DFT results

Task: estimate the r²SCAN result for Ta₂GaC MAX phase.
Answer: plasma frequency 5.0 eV, square root of the mean-square Fermi velocity 0.59 ×10⁶ m/s, N_↑(EF) + N_↓(EF) 0.39 per eV per atom, dimensionless electron–phonon coupling (EPC) strength λ 0.44, electron-phonon coupling parameter for transport 0.46 and phonon energy at 50% of the integrated transport EPC strength λtr 17 meV

Q: What does r²SCAN give for Pt5InSi (P4/mmm)?
A: The plasma energy ħω_p along a is 4.8 eV and the c-axis plasma frequency is 4.3 eV.